| crystal | space group | case | lab value | method | remark | magnetic moment per atom [μ_B/atom] |
|---|---|---|---|---|---|---|
| Ba2PrSbO6 | Fm-3m | +2.4% biaxial strain in the (110) plane, other dimensions held | - | PBEsol | - | 0.2 |
| MgAg2CrF7 | Imma | - | - | PBE+U | - | 0.3 |
| Sc3FeC4 | Immm | - | - | PBE | - | 0.1 |
| PdCo3 | R-3m | -2.25% biaxial strain in the (0001) plane, other dimensions held | - | rSCAN | - | 1.5 |
| CsGeVO4 | Pnma | - | - | r2SCAN | - | 0.3 |
| KMnP | P4/nmm | -1.5% biaxial strain in the (001) plane | - | PBE | not the ground state | 0.5 |
| L12 Fe3Pt | - | at 3 GPa | Fe3Pt (Cu3Au (L1_2) type, ordered, Pm-3m) at ambient pressure: saturation moment per atom = 2.2 μB (extrapolated to 0 K, magnetization) | PW91 | - | 2.1 |
| Cs2ReCl6 | Fm-3m | - | - | PBEsol | - | 0.3 |